With DFT (PBE), we obtain for TiNbO4(100) (space group I-4m2, #119) (film 5.9 angstroms in thickness) a work function Φ of 3.60 eV.

With r2SCAN meta-GGA, we obtain for KNi2Se2(101) (space group I4/mmm, #139) (film 11.1 angstroms in thickness) a work function Φ of 4.32 eV.

With DFT (PBE), we obtain for LaNi2P2(100) (space group I4/mmm, #139) (film 8.0 angstroms in thickness) a work function Φ of 3.88 eV.

With AM05, we obtain for W(110) (film 6.7 angstroms in thickness) a work function Φ of 4.82 eV. In experiments on the (110) surface of W (Im-3m), the work function is 5.25 eV (bcc, single crystal, (110) face, field emission retarding potential).

With DFT (PBEsol), we obtain for a sheet of MoWReS5Se (remark: doubtful) a work function Φ of 4.12 eV.

Calculations on a thin film exposing the (111) face of Cu (≈10 Å thick, Cu → Ni substitution at the outermost Cu sites) with DFT (PBE) yield a work function Φ of 5.13 eV.

Calculations on KHg2(110) (space group Imma, #74) (film 8.6 angstroms in thickness) with DFT (PBEsol) yield a work function Φ of 2.87 eV.

Calculations on Cu2InAl3(110) (space group Fmm2, #42) (film 4.4 angstroms in thickness) with PW91 yield a work function Φ of 4.19 eV.

Calculations on FeCoNi2B2(110) (space group Fmm2, #42) (film 7.3 angstroms in thickness) with DFT-LDA yield a work function Φ of 4.98 eV.

With DFT (PBEsol), we obtain for MoFeCuMg(110) (space group P4mm, #99) (film 7.5 angstroms in thickness) a work function Φ of 4.03 eV.

With r2SCAN meta-GGA, we obtain for a thin film exposing the (100) face of LiAl3 (≈10 Å thick, Al → Pb substitution at the outermost Al sites) a work function Φ of 3.77 eV.

Calculations on monoclinic CoGe(100) (film 11.4 angstroms in thickness) with DFT (PBEsol) yield a work function Φ of 4.56 eV.

With DFT-LDA, we obtain for the (100) surface of CoCu (space group C2/m) (16.2 Å film) a work function Φ of 5.23 eV.

With DFT (PBE), we obtain for the (100) surface of D022 NbAl3 (space group I4/mmm) (5.7 Å film) a work function Φ of 4.11 eV.

With DFT (PBE), we obtain for a (11-20) film of ScB2 (about 8 Å thick, with Zr for the outermost Sc) a work function Φ of 3.82 eV.

With DFT (PBEsol), we obtain for the (110) surface of AuCu2Sn3 (space group C2/m) (8.2 Å film) a work function Φ of 4.45 eV.

Calculations on L10 NiFe(110) (space group P4/mmm, #123) (film 10.5 angstroms in thickness) with DFT-LDA yield a work function Φ of 4.98 eV.

With DFT (PBE), we obtain for SrCo2As2(101) (space group I4/mmm, #139) (film 11.1 angstroms in thickness) a work function Φ of 4.23 eV.

With DFT (PBE), we obtain for TiNiSi2(100) (space group Pmn2_1, #31) (film 7.6 angstroms in thickness) a work function Φ of 4.29 eV.

With DFT (PBE), we obtain for PtNiSi2(100) (space group Pmn2_1, #31) (film 7.0 angstroms in thickness) a work function Φ of 4.82 eV.

Calculations on a 2D sheet of HfTiSe4 (space group C2/m, #12) (2 ML) with DFT-LDA yield a work function Φ of 5.60 eV.

With rev-vdW-DF2, we obtain for a sheet of 1T-FeCl2 (space group P-3m1) (1 layer) a work function Φ of 5.69 eV.

Calculations on MoCrC2(10-10) (space group P-3m1, #164) (film 7.3 angstroms in thickness) with PBE+D2 (remark: doubtful) yield a work function Φ of 4.58 eV.

With DFT (PBE), we obtain for WAs(10-10) (space group P6_3mc, #186) (film 7.9 angstroms in thickness) a work function Φ of 4.40 eV.

Calculations on HfZrAs4(100) (space group Pmn2_1, #31) (film 3.7 angstroms in thickness) with vdW-DF-C09 yield a work function Φ of 4.42 eV.

Calculations on Ta2Se(100) (space group P4/nmm, #129) (film 5.0 angstroms in thickness) with DFT (PBE) yield a work function Φ of 3.84 eV.

Calculations on B2 HfRu(110) (film 6.8 angstroms in thickness) with vdW-DF-cx yield a work function Φ of 4.20 eV.

With DFT (PBEsol), we obtain for TiSiGe(001) (space group P2/c, #13) (film 9.0 angstroms in thickness) a work function Φ of 4.74 eV.

Calculations on EuGe2-type CaSi2(11-20) (film 5.8 angstroms in thickness) with DFT (PBEsol) yield a work function Φ of 4.05 eV.

Calculations on the (001) surface of GaAl2As3 (space group Immm) (22.4 Å film) with DFT-LDA yield a work function Φ of 4.89 eV.

With DFT (PBE), we obtain for TiN(001) (film 4.2 angstroms in thickness) a work function Φ of 2.49 eV. In the lab, TiN (Fm-3m) shows a work function of 4.7 eV.

Calculations on the (010) surface of SrCaSn (space group Pnma) (7.7 Å film) with DFT (PBE) yield a work function Φ of 3.35 eV.